Computed values

TASK predicts that oxygen vacancy with incorporated hydrogen near the interface between amorphous Al2O3 and the amorphous InGa3Zn2O8 beneath it (0.8 Å into the amorphous InGa3Zn2O8 from interface 2) (remark: one site in one model; shallow levels aren't counted; the passivant doesn't stay bonded at the defect; includes a wider rearrangement of the stack) has a thermodynamically stable charge state with EF at the valence band maximum of amorphous InGa3Zn2O8 of 3 e and a stable charge state at the CBM of amorphous InGa3Zn2O8 of 1 e.